According to r²SCAN+rVV10, Ag12 As1 Cd11 Ga12 Gd1 Te35 (Cm) (remark: the magnetic order is undecided) has a net magnetic moment of 0.10 μB/atom.

According to r2SCAN, Ga2 Li4 Mg1 O8 Sn1 (P4$_{3}$2$_{1}$2) has a net magnetic moment of 0.00 μB/atom.

According to r²SCAN+rVV10, TlCuSc2S4 (P2/m) has a net magnetic moment of 0.00 μB/atom.

At the r²SCAN+U level, high-pressure (VO)$_{2}$P$_{2}$O$_{7}$ shows a net magnetic moment of 0.00 μB/atom.

According to r²SCAN+rVV10, Ge1 Si8 (P2$_{1}$/m) has a net magnetic moment of 0.00 μB/atom.

At the r2SCAN level, La4SnBiON (Pmn21) shows a net magnetic moment of 0.00 μB/atom.

At the r2SCAN level, ordered In$_{1.875}$Ga$_{0.125}$O$_{3}$ (R-3) shows a net magnetic moment of 0.00 μB/atom.

According to r2SCAN, CaPd$_{3}$O$_{4}$ (calcium palladium oxide) (Pm-3n) has a net magnetic moment of 0.00 μB/atom.

At the HSEsol level, Y7MoSi8O28 (P1) (remark: the magnetic order is undecided) shows a net magnetic moment of 0.07 μB/atom.

According to r2SCAN, C2 Gd1 O4 Ti4 (P2/c) (remark: the magnetic order is undecided) has a net magnetic moment of 0.00 μB/atom.

According to r²SCAN+rVV10, As1 Hf1 O8 Re1 (P2$_{1}$/m) has a net magnetic moment of 0.00 μB/atom.

According to r2SCAN, B6 Sc3 Si1 (Cmcm) has a net magnetic moment of 0.00 μB/atom.

According to r2SCAN, Mn$_{5}$Ru$_{6}$Sb$_{5}$ (manganese ruthenium antimonide) (I-4) has a net magnetic moment of 0.00 μB/atom.

At the HSE06 level, AgCuZnGeSe4 (I-4) shows a net magnetic moment of 0.00 μB/atom.

At the r2SCAN level, La2Cu9Ti8Ru4O36 (Immm) (remark: the magnetic order is undecided) shows a net magnetic moment of 0.12 μB/atom.

According to r2SCAN, ordered Hf$_{0.75}$Zr$_{0.25}$N (Pm-3m) has a net magnetic moment of 0.00 μB/atom.

At the r²SCAN+rVV10 level, B3 Na1 Si1 (R-3m) shows a net magnetic moment of 0.00 μB/atom.

At the r2SCAN level, Co$_{2}$CuTe (cobalt copper telluride) (P4mm) (remark: the magnetic order is undecided) shows a net magnetic moment of 0.00 μB/atom.

At the HSE06+D3 level, MnMo$_{17}$S$_{36}$ (manganese molybdenum sulfide) (Amm2) (remark: the magnetic order is undecided) shows a net magnetic moment of 0.02 μB/atom.

At the r²SCAN+rVV10 level, F7 Kr1 Nb1 (P2$_{1}$/c) shows a net magnetic moment of 0.00 μB/atom.

According to r2SCAN, Ag$_{9}$Cu$_{3}$V$_{4}$O$_{16}$ (silver copper vanadium oxide) (P1) has a net magnetic moment of 0.00 μB/atom.

At the r2SCAN level, SrAuO$_{2}$ (strontium gold oxide) (C2/m) shows a net magnetic moment of 0.00 μB/atom.

At the r2SCAN level, Nb5WOs2 (P-4m2) shows a net magnetic moment of 0.00 μB/atom.

According to r²SCAN+rVV10, the Cs-Na-Au compound Cs$_{3}$NaAu (Cmcm) (remark: the magnetic order is undecided) has a net magnetic moment of 0.04 μB/atom.

According to r2SCAN, Ge2 K1 La4 Li1 Te3 (P3m1) has a net magnetic moment of 0.00 μB/atom.

At the HSEsol level, Mg$_{4}$AgP$_{3}$ (magnesium silver phosphide) (Imm2) shows a net magnetic moment of 0.00 μB/atom.

At the r²SCAN+D4 level, ZnTa$_{2}$S$_{6}$ (zinc tantalum sulfide) (P-31m) shows a net magnetic moment of 0.00 μB/atom.

According to r2SCAN, MgHfZr4N6 (P-3m1) has a net magnetic moment of 0.00 μB/atom.

At the HSEsol level, PbHfS$_{3}$ (lead hafnium sulfide) (Pnma) shows a net magnetic moment of 0.00 μB/atom.

At the r²SCAN+rVV10 level, CdIn$_{2}$SnP$_{4}$ (cadmium indium tin phosphide) (I-4) shows a net magnetic moment of 0.00 μB/atom.

At the r2SCAN level, YNi4P4 (P4/mmm) shows a net magnetic moment of 0.00 μB/atom.

According to r²SCAN+rVV10, Ti$_{2}$Ga$_{2}$N (titanium gallium nitride) (P-3m1) has a net magnetic moment of 0.00 μB/atom.